Calculations on the reaction PhCOOH → C7H5O2* + H* (by O-H scission; PhCOOH = benzoic acid) on pristine Ru(0001) (1.01 nm² supercell, gas pressure 10 Pa) with transition-state theory on rev-vdW-DF2//r2SCAN+rVV10 (remark: this method missed its lab check on sticking probabilities) yield a log10(r_net / s⁻¹) per site at 150 °C, competing reactions neglected of 4.4, a log10(r_net / s⁻¹) per site at 250 °C, competing reactions neglected of 4.3, a log10(r_net / s⁻¹) per site at 350 °C, competing reactions neglected of 4.3 and a log10(r_net / s⁻¹) per site at 450 °C, competing reactions neglected of 4.2.
With transition-state theory on HSE06-D3(BJ)//r2SCAN+rVV10, we obtain for the reaction N-[C4H8O]* + RuCp2 → N-Ru(C5H5)* + [C4H8O]C5H5* (RuCp2 = bis(cyclopentadienyl)ruthenium) at a full inhibitor layer of butanal (bound by butanal → C4H8O*; 0.9 per nm²) on amorphous Si₃N₄ surface with 4.3 NH₂ nm⁻² and 4.3 NH nm⁻² (1.16 nm² supercell, gas pressure 10 Pa) (remark: not checked against measurements; a higher saddle may lie on the way; from a constrained structure, not a true saddle; its edge-sharing tetrahedra may be unusually reactive; one patch of a glass that a learned potential made; the product can fall back, so it assumes a further step that takes 1 s; the slab has a lower form; with estimated vibrations) a log10(r_net / s⁻¹) per site at 150 °C, competing reactions neglected of -42.1, a log10(r_net / s⁻¹) per site at 250 °C, competing reactions neglected of -34.2 and a log10(r_net / s⁻¹) per site at 350 °C, competing reactions neglected of -29.4.
Calculations on the reaction SiMe2(nOct)(NMe2) → SiC11H26N* + CH3* (SiMe2(nOct)(NMe2) = (dimethylamino)dimethyl(octyl)silane) on pristine W(110) (1.48 nm² supercell, gas pressure 10 Pa) with transition-state theory on r2SCAN+rVV10 (remark: this method missed its lab check on sticking probabilities; crowded by its periodic images; with estimated vibrations) yield a log10(r_net / s⁻¹) per site at 150 °C, competing reactions neglected of 4.2, a log10(r_net / s⁻¹) per site at 250 °C, competing reactions neglected of 4.2, a log10(r_net / s⁻¹) per site at 350 °C, competing reactions neglected of 4.2 and a log10(r_net / s⁻¹) per site at 450 °C, competing reactions neglected of 4.1.
Calculations on the reaction O-H* + Ru(tmm)(CO)3 → O-Ru(CO)3(tmm·H)* (Ru(tmm)(CO)3 = tricarbonyl(trimethylenemethane)ruthenium) at a full inhibitor layer of butylphosphonic acid (bound by BuPO3H2 + OH* → PC4H10O3* + H2O; 5.4 per nm²) on OH-terminated amorphous Al₂O₃ (7.2 OH nm⁻²) (1.11 nm² supercell, gas pressure 10 Pa) with transition-state theory on HSE06-D3(BJ)//r2SCAN+rVV10 (remark: not checked against measurements; a structure isn't fully relaxed; from a constrained structure, not a true saddle; one patch of a glass that a learned potential made; the final products' energy is unknown; the reference layer relaxed to a lower form; the slab has a lower form; with estimated vibrations) yield a log10(r_net / s⁻¹) per site at 150 °C, competing reactions neglected of -161.4, a log10(r_net / s⁻¹) per site at 250 °C, competing reactions neglected of -130.9 and a log10(r_net / s⁻¹) per site at 350 °C, competing reactions neglected of -110.2.
Calculations on the reaction PhCOOH → C7H5O2* + H* (by O-H scission, opening one of the surface's Si-O bonds; PhCOOH = benzoic acid) on OH-terminated amorphous SiO₂ (4.1 OH nm⁻²) (1.45 nm² supercell, gas pressure 10 Pa) with transition-state theory on ωB97M-V//r2SCAN+rVV10 (remark: r2SCAN+rVV10 missed its lab check on sticking probabilities; one patch of a glass that a learned potential made; the product can fall back, so it assumes a further step that takes 1 s; the slab has a lower form; with estimated vibrations) yield a log10(r_net / s⁻¹) per site at 150 °C, competing reactions neglected of -9.3, a log10(r_net / s⁻¹) per site at 250 °C, competing reactions neglected of -9.4, a log10(r_net / s⁻¹) per site at 350 °C, competing reactions neglected of -10.0 and a log10(r_net / s⁻¹) per site at 450 °C, competing reactions neglected of -10.5.
Calculations on the reaction [C2H5O]* + Mo(CO)6 → [C2H5O]Mo(CO)5* + CO at a full inhibitor layer of ethanol (bound by EtOH → C2H5O* + ½ H2; 5.9 per nm²), less one molecule per cell, on pristine Mo(110) (1.54 nm² supercell, gas pressure 10 Pa) with transition-state theory on optB88-vdW//r2SCAN+rVV10 (remark: not checked against measurements; a structure isn't fully relaxed; an upper limit; from a constrained structure, not a true saddle; other bonds change too; the final products' energy is unknown; the reference layer relaxed to a lower form; the true top may be higher; with estimated vibrations) yield a log10(r_net / s⁻¹) per site at 150 °C, competing reactions neglected of -32.7, a log10(r_net / s⁻¹) per site at 250 °C, competing reactions neglected of -24.0 and a log10(r_net / s⁻¹) per site at 350 °C, competing reactions neglected of -18.0.
With transition-state theory on r2SCAN+rVV10, we obtain for the reaction [C6H13S]* + MoO2Cl2 → Cl* + [C6H13S]MoO2Cl at a full inhibitor layer of hexanethiol (bound by HexSH → C6H13S* + ½ H2; 5.6 per nm²), less one molecule per cell, on clean TiN(100) surface (1.78 nm² supercell, gas pressure 10 Pa) (remark: not checked against measurements; a lower path may exist; from a constrained structure, not a true saddle; its electronic state is in doubt; the top may be a constrained point on the way into the layer; with estimated vibrations) a log10(r_net / s⁻¹) per site at 250 °C, competing reactions neglected of -15.8, a log10(r_net / s⁻¹) per site at 400 °C, competing reactions neglected of -9.0 and a log10(r_net / s⁻¹) per site at 550 °C, competing reactions neglected of -4.7.
Calculations on the reaction O-[C3H9Si]* + Hf(NMe2)4 → O-Hf(NMe2)3* + [C3H9Si]NMe2 (Hf(NMe2)4 = tetrakis(dimethylamido)hafnium) at a full inhibitor layer of hexamethyldisilazane (bound by SiMe3(NHSiMe3) + H* → SiC3H9* + SiC3H11N; 2.5 per nm²), less one molecule per cell, on amorphous HfO2 with 6.7 OH per nm² (1.19 nm² cell, gas at 10 Pa) with transition-state theory on rev-vdW-DF2//r2SCAN+rVV10 (remark: not checked against measurements; from a constrained structure, not a true saddle; one patch of a glass that a learned potential made; other bonds change too; with estimated vibrations) yield a log10(r_net / s⁻¹) per site at 150 °C, competing reactions neglected of -10.4, a log10(r_net / s⁻¹) per site at 250 °C, competing reactions neglected of -9.9 and a log10(r_net / s⁻¹) per site at 350 °C, competing reactions neglected of -9.5.
With transition-state theory on ωB97M-V//r2SCAN+rVV10, we obtain for the reaction O-H* + MoO2Cl2 → O-MoOCl2(OH)* on OH-terminated amorphous Ta₂O₅ (4.7 OH nm⁻²) (1.27 nm² supercell, gas pressure 10 Pa) (remark: r2SCAN+rVV10 missed its lab check on sticking probabilities; a lower path may exist; a proton moves first, over the path's highest saddle; includes a surface proton's move; one patch of a glass that a learned potential made; other bonds change too; the product can fall back, so it assumes a further step that takes 1 s; the slab has a lower form) a log10(r_net / s⁻¹) per site at 150 °C, competing reactions neglected of 1.5, a log10(r_net / s⁻¹) per site at 250 °C, competing reactions neglected of 1.2, a log10(r_net / s⁻¹) per site at 350 °C, competing reactions neglected of -0.8 and a log10(r_net / s⁻¹) per site at 450 °C, competing reactions neglected of -2.6.
Calculations on the reaction [C6H5N]H* + SiH3(NiPr2) → [C6H5N]SiH3* + HNiPr2 (SiH3(NiPr2) = (diisopropylamino)silane) at a full inhibitor layer of aniline (bound by aniline → C6H6N* + ½ H2; 5.4 per nm²), less one molecule per cell, on pristine Cu(111) (1.48 nm² supercell, gas pressure 10 Pa) with transition-state theory on rev-vdW-DF2//r2SCAN+rVV10 (remark: not checked against measurements; a higher saddle may lie on the way; an unconfirmed saddle; other bonds change too; with estimated vibrations) yield a log10(r_net / s⁻¹) per site at 150 °C, competing reactions neglected of -18.7, a log10(r_net / s⁻¹) per site at 250 °C, competing reactions neglected of -15.4 and a log10(r_net / s⁻¹) per site at 350 °C, competing reactions neglected of -13.1.